First-principles data

Crystal & Space group & System & Theory & Highest power factor over relaxation time (300 K) [×10¹⁰ W/(m K² s)] & Highest power factor over relaxation time (600 K) [×10¹⁰ W/(m K² s)] & Highest power factor over relaxation time (900 K) [×10¹⁰ W/(m K² s)] \\
\hline
BaLaCuSe$_3$ & Cmcm, orthorhombic & valence-band holes & HSE06+SOC & 6.4 & 15 & 24 \\